Q: What does HISS give for a Si dangling bond (backed by three Si, a centre of the Pb family) near the interface of SiO2 on Si0.75Ge0.25(110) strained to Si (0.7 Å into the Si0.75Ge0.25 from interface 2, total charge 0, reaction: Si-H + HF → Si-F + H2) (remark: one path at one site in one model; an end point may not be fully relaxed; the products have a lower arrangement; not checked against measurements)?
A: The energy of the final state relative to the neutral passivated site alone and HF in the gas is 0.77 eV.

Q: What does RPBE give for Ge DB with Ge_2O backbonding near the Al<sub>2</sub>O<sub>3</sub>/Ge(001) interface (0.3 Å into the Ge from interface 2, the lower (001) face of Ge against Al2O3, total charge 0, reaction: Ge-H + HF → Ge-F + H2) (remark: one path at one site in one model; the products have a lower arrangement; not checked against measurements)?
A: The energy of the final state relative to the neutral passivated site alone and HF in the gas is 1.43 eV.